Computed values

Within r2SCAN, an O atom (bonded to 2 In, 1 Ga and 1 Zn; 2.77 Å from the defect) at an O vacancy (charge 0; the missing O was bonded to 2 In and 1 Zn; nearest metals Zn at 1.7 Å, In at 1.8 Å, In at 2.3 Å, Ga at 3.2 Å and Ga at 3.2 Å) in amorphous InGaZnO4 (cooled at 270 K/ps) (remark: not checked against measurements; a learned potential made the glass; with the core hole its sign may differ) is found to have an initial-state O 1s core-level binding energy shift relative to the O average in the defect-free film of 0.01 eV and an initial-state chemical shift of the O 1s XPS binding energy from the same atom's defect-free value of 0.08 eV.